Task: estimate the TASK result for the (101) face of tetragonal InPu (space group P4/mmm) (slab thickness = 10.5 Å).
Answer: work function 3.22 eV

Q: What does BEEF-vdW give for the (100) face of tetragonal FeYSi (space group P4/nmm) (slab thickness = 8.0 Å)?
A: The work function is 3.79 eV.

Q: What does PBEsol give for the (10-11) face of rhombohedral Ag3Pt2 (space group R-3m) (slab thickness = 7.2 Å)?
A: The work function is 4.88 eV.

Q: What does r²SCAN give for the (100) face of tetragonal Cu4Ti (space group I4/m) (slab thickness = 11.6 Å)?
A: The work function is 4.53 eV.

Task: estimate the PBEsol result for the (100) face of orthorhombic CuLi4NCl2 (space group Immm) (slab thickness = 5.4 Å).
Answer: work function 3.62 eV

Task: estimate the HSE06 result for the (101) face of tetragonal Pt5Y4Ca (space group P4/mmm) (slab thickness = 10.2 Å).
Answer: work function 3.59 eV

Task: estimate the r²SCAN result for the (010) face of orthorhombic CrMo4W4 (space group Fmmm) (slab thickness = 9.3 Å).
Answer: work function 4.30 eV

Q: What does r²SCAN give for the (100) face of tetragonal RhFeBaAs2 (space group I-4m2) (slab thickness = 7.9 Å)?
A: The work function is 3.60 eV.

Task: estimate the HSE06 result for the (110) face of cubic GaNi2Sc (space group Fm-3m) (slab thickness = 8.4 Å).
Answer: work function 3.74 eV

Task: estimate the r2SCAN+rVV10 result for the (11-20) face of rhombohedral CuPt2Co (space group R3m) (slab thickness = 8.0 Å).
Answer: work function 4.83 eV

Q: What does rev-vdW-DF2 give for the (100) surface of SrPdZnSn2 (space group P4/nmm) (9.1 Å film)?
A: The work function is 4.07 eV.

Q: What does HSE06 give for the (100) face of monoclinic Ag2Pt (space group P2/m) (slab thickness = 20.8 Å)?
A: The work function is 4.69 eV.

Task: estimate the PBEsol result for the (110) surface of ZrAgZn2 (space group Fm-3m) (11.3 Å film).
Answer: work function 4.33 eV

Q: What does r²SCAN give for the (100) surface of Nb2Ti3C5 (space group C2/m) (17.8 Å film)?
A: The work function is 3.93 eV.

Task: estimate the LDA result for the (11-20) face of hexagonal TaHfB4 (space group P6/mmm) (slab thickness = 9.3 Å).
Answer: work function 5.09 eV

Task: estimate the HISS result for the (010) face of monoclinic SnZn2As3 (space group Cc) (slab thickness = 6.1 Å).
Answer: work function 5.97 eV

Q: What does HSE03 give for the (110) surface of Mg3IrAu2 (space group P4/mmm) (8.8 Å film)?
A: The work function is 4.21 eV.

Task: estimate the HSE06 result for the (010) face of orthorhombic Zn5Pd (space group Amm2) (slab thickness = 7.0 Å).
Answer: work function 4.23 eV

Q: What does vdW-DF-cx give for the (110) surface of Ta5Nb4Pt (space group P4/mmm) (9.3 Å film)?
A: The work function is 4.26 eV.

Task: estimate the PBEsol result for the (100) face of orthorhombic CuNi (space group Pnma) (slab thickness = 7.0 Å).
Answer: work function 4.89 eV

Q: What does HSEsol give for the (11-20) face of hexagonal AuNb4SiC2 (space group P-6m2) (slab thickness = 4.8 Å)?
A: The work function is 4.06 eV.

Task: estimate the PBEsol result for the (100) face of tetragonal Al5W2 (space group P4/mbm) (slab thickness = 18.2 Å).
Answer: work function 4.58 eV

Q: What does r2SCAN+rVV10 give for the (001) face of monoclinic Ag2Pd5 (space group C2/c) (slab thickness = 10.7 Å)?
A: The work function is 4.77 eV.

Q: What does HSE06 give for the (100) face of orthorhombic Ru5VTa2 (space group Pbam) (slab thickness = 5.3 Å)?
A: The work function is 4.22 eV.

Q: What does PBEsol give for the (100) face of orthorhombic Nb2CN (space group Imm2) (slab thickness = 6.0 Å)?
A: The work function is 4.02 eV.

Task: estimate the r2SCAN+SOC result for the (110) face of tetragonal Ag5Zr (space group P4/mmm) (slab thickness = 6.2 Å).
Answer: work function 4.09 eV

Task: estimate the rev-vdW-DF2 result for the (110) face of tetragonal Hf4C3N (space group P4/mmm) (slab thickness = 4.6 Å).
Answer: work function 3.10 eV

Task: estimate the LDA result for the (110) face of tetragonal Al3Ru2 (space group I4/mmm) (slab thickness = 8.7 Å).
Answer: work function 4.84 eV

Task: estimate the PBEsol+U result for the (001) surface of NaCuF3 (space group Pnma) (8.1 Å film) (remark: doubtful: the run may have ended in a false, metastable or unconverged electronic or spin state).
Answer: work function 5.92 eV

Q: What does r²SCAN give for the (100) surface of LaFe2PN (space group Cmcm) (5.6 Å film)?
A: The work function is 3.64 eV.

Q: What does HSE06 give for the (10-10) face of trigonal Ag3CaSr2 (space group P-3m1) (slab thickness = 4.6 Å)?
A: The work function is 2.49 eV.

Q: What does N12 give for a thin (110)-oriented layer of CuAg3 (around 8 Å thick, {100} surface in the parent cubic setting, substitutional Cd on the outermost Ag sites) (remark: doubtful)?
A: The work function is 3.78 eV.